H interstitial near the amorphous Al2O3/amorphous SiO2 interface, 2.1 Å inside a-Al2O3 from interface 1, coordinated by 1 O (q = +1) or 2 Al (q = -1) | TASK (remark: one site in one model; shallow levels aren't counted; its depth differs with its charge) | thermodynamically stable charge state with E_F at the valence band maximum of amorphous Al2O3 1 e | thermodynamically stable charge state for E_F at the a-Al2O3 CBM -1 e
amorphous SiO2 with a methylated surface, used as a model of SiOCH, having 2.8 Si-CH3 and 1.4 OH per square nanometer, dicarbonyl(cyclopentadienyl)(ethyl)ruthenium adsorbed on a full inhibitor layer of acetic acid (bound by AcOH + OH* → C2H3O2* + H2O; 0.7 per nm²), simulation cell cross-section 1.45 nm² | optB88-vdW//r2SCAN+rVV10 (remark: not checked against measurements; one patch of a glass that a learned potential made; the slab may have a lower form) | adsorption energy for molecular (undissociated) adsorption, negative if favorable -0.75 eV